DFT results

At the PBEsol on HSE06 bands + spin-orbit coupling level, wurtzite InN (space group P63mc) (+1.2% uniaxial strain along [11-20]) (remark: doubtful) shows a hole mobility along the stress direction at 300 K of 46.65 cm² V⁻¹ s⁻¹. As measured, unstrained InN (wurtzite, P63mc) has a hole mobility of 30 cm²/(V s) (300 K).